CuAu-I GaAlAs2 | HSE06 | calculated smallest direct band-gap energy Eg,dir 1.97 eV
orthorhombic MgFeCrO4 (space group #74) | r2SCAN+U | calculated smallest direct band-gap energy Eg,dir 2.10 eV